Q: What does PBEsol+U give for a neutral Ba interstitial in Ba2VPO7 in Cm (33-atom cell)?
A: The total spin moment m$_{s}$ of the cell is 2 Bohr magnetons and the largest atomic spin magnetic moment is 0.924 Bohr magnetons.

Q: What does PBEsol give for the (101) surface of PuTe2 in P4/nmm (7.8 Å film)?
A: The surface energy is 0.65 J/m².

Task: estimate the r2SCAN result for tetragonal Al$_{2}$CoTa in P4/mmm, tetragonal.
Answer: formation enthalpy -0.42 eV per atom

Q: What does PBEsol give for cubic Ba$_{2}$MgO$_{6}$Se(110) in Fm$\bar{3}$m, cubic (8.4 Å thick)?
A: The surface energy is 1.14 J/m².

Q: What does r2SCAN+rVV10 give for neutral antisite Nb on the Fe sublattice (NbFe) in tetragonal FeNb$_{2}$PtSn$_{2}$ in I$\bar{4}$2d, tetragonal (calculated in a cell of 24 atoms)?
A: The total spin moment m$_{s}$ of the cell is 2.923 Bohr magnetons and the largest atomic spin magnetic moment is 1.306 Bohr magnetons.

Task: estimate the HSE06 result for a Ta-on-Sc substitution (TaSc) in rock-salt SSc (1/16 substitution).
Answer: substitution energy E$_{sub}$ 3.51 eV

Q: What does PBEsol give for a Bi-on-Mo substitution (BiMo) in trigonal MoN in P3m1, trigonal (1/18 substitution)?
A: The density of states within about 0.4 eV of the Fermi energy is 0.530 states/eV per atom.

Task: estimate the PBEsol result for a Sn-on-Nb substitution (SnNb) (4-fold site) in tetragonal Nb$_{3}$Si$_{2}$ in P4/mbm, tetragonal (1/18 substitution).
Answer: substitution energy E$_{sub}$ 1.76 eV

Q: What does HSE06 give for a W-on-Mo substitution (WMo) in trigonal Al$_{6}$Cu$_{2}$Mo in P$\bar{3}$m1, trigonal (1/4 substitution)?
A: The density of states within about 0.4 eV of the Fermi energy is 0.300 states/eV per atom.

Task: estimate the r2SCAN result for the neutral Ag vacancy (VAg) in cubic AgCs$_{2}$F$_{6}$Sc in Fm$\bar{3}$m, cubic (calculated in a cell of 40 atoms).
Answer: total spin moment m$_{s}$ of the cell 1 Bohr magnetons and largest atomic spin magnetic moment 0.243 Bohr magnetons

Q: What does r2SCAN+rVV10 give for P substituting for S (site 2 of 2) in a sheet of NiCuS4 (1 in 24)?
A: The WF is 5.12 eV.

Task: estimate the HSE06 result for a Mg-on-Cd substitution (MgCd) in wurtz-stannite Ag$_{2}$CdS$_{4}$Si (1/4 substitution).
Answer: length of lattice vector a 7.670 angstrom, cell parameter along the b axis 7.071 angstrom, c-axis lattice parameter 6.593 angstrom, ⟨d⟩ from the doped site to its 4 NNs 2.481 angstrom and lattice volume change on a per-atom basis -0.743 %

Task: estimate the PET-OMat-S (machine-learned potential) result for orthorhombic Cs$_{2}$LiSb(010) in Cmcm, orthorhombic (8.7 Å thick).
Answer: surface energy 0.21 J/m²

Task: estimate the OFR2 result for cubic Ag$_{4}$BiCa in F$\bar{4}$3m, cubic.
Answer: cell volume per atom 20.8 A^3/atom

Q: What does r2SCAN give for a neutral Rh vacancy (next to 9 Rh and 3 W) in WRh5 in P-62m (36-atom cell)?
A: The average outward breathing displacement of the defect's nearest neighbours is -0.038 angstrom and the largest displacement of a host atom is 0.078 angstrom.

Task: estimate the HSE06+D3(BJ) result for Y2GeCl2 in R-3m.
Answer: calculated largest energy gap near the Fermi level 0.496 eV and calculated HOMO-LUMO energy gap ΔE$_{HL}$ 0.496 eV

Task: estimate the PBEsol result for tetragonal HfRh$_{2}$Y$_{2}$(100) in P4/mbm, tetragonal (13.9 Å thick).
Answer: surface energy 1.90 J/m²

Q: What does r2SCAN+SOC give for the neutral Ta vacancy (VTa) in tetragonal Au$_{5}$Ta in P4/mmm, tetragonal (supercell size: 24 atoms, chemical potential limit: Au-rich) (remark: doubtful: it includes the strain energy of another functional's geometry)?
A: The E$_{form}$ is 1.15 eV.

Q: What does r2SCAN give for the (100) surface of MgSnN2 in Pna21 (8.9 Å film)?
A: The valence band maximum below the vacuum level is 4.85 eV.

Q: What does SevenNet-0 (machine-learned potential) give for orthorhombic Br$_{3}$K$_{2}$Tl in Immm, orthorhombic?
A: The formation enthalpy is -1.58 eV per atom.

Task: estimate the LDA result for tetragonal AsSiTe$_{2}$Zr$_{2}$ in P$\bar{4}$m2, tetragonal.
Answer: density of states within about 0.4 eV of the Fermi energy 0.293 states/eV per atom

Q: What does PBEsol give for tetragonal Cu$_{2}$Pd$_{5}$Sb(100) in I4/mmm, tetragonal (6.1 Å thick)?
A: The surface energy is 1.64 J/m².

Task: estimate the r2SCAN+rVV10 result for Mg substituting for Zn (site 2 of 3) in Y2AgZn4Al3 in C222 (1 in 12) (remark: doubtful).
Answer: density of states within about 0.4 eV of the Fermi energy 0.357 states/eV per atom

Q: What does PBEsol give for rhombohedral Cl$_{6}$Li$_{2}$RbY(11$\bar{2}$0) in R$\bar{3}$, rhombohedral (13.0 Å thick)?
A: The surface energy is 0.24 J/m².

Q: What does HISS give for orthorhombic In$_{3}$Ir$_{2}$TiZr$_{2}$ in Amm2, orthorhombic?
A: The calculated energy band gap is 0.00 eV.

Q: What does HSE06 give for trigonal Co$_{4}$IrNi$_{3}$ in P3m1, trigonal?
A: The calculated energy band gap is 0.00 eV.

Q: What does PBEsol give for the (010) surface of InAlPSb in Cc (4.2 Å film)?
A: The valence band maximum below the vacuum level is 5.35 eV.

Task: estimate the rev-vdW-DF2 result for monoclinic Br$_{4}$GeLa$_{4}$Si in P2/m, monoclinic.
Answer: mass density 4.898 g cm⁻³, ⟨d$_{NN}$⟩ 3.065 angstrom, length of lattice vector a 7.583 angstrom, cell parameter along the b axis 4.389 angstrom, c-axis lattice parameter 10.26 angstrom and lattice angle β of the conventional cell 104.2 °

Task: estimate the PBEsol result for the neutral In vacancy (VIn) (next to 1 In and 3 Te) in a sheet of In$_{2}$STe (calculated in a cell of 36 atoms) (remark: doubtful).
Answer: WF 5.66 eV

Q: What does r2SCAN+D3(BJ)-ATM give for a S-on-Se substitution (SSe) (next to 1 Hf and 2 Sn) in triclinic Hf$_{2}$Se$_{10}$Sn$_{2}$Zr in P$\bar{1}$, triclinic (1/20 substitution) (remark: doubtful: it includes the strain energy of another functional's geometry)?
A: The substitution energy E$_{sub}$ is -0.26 eV.

Q: What does PBEsol give for the neutral Ru vacancy (VRu) (next to 8 Al) in orthorhombic Al$_{2}$CoRu in Pmm2, orthorhombic (calculated in a cell of 24 atoms)?
A: The density of states within about 0.4 eV of the Fermi energy is 0.581 states/eV per atom.

Task: estimate the PBEsol result for monoclinic Br$_{4}$HgTl$_{2}$(001) in C2/m, monoclinic (14.8 Å thick).
Answer: valence band maximum below the vacuum level 5.72 eV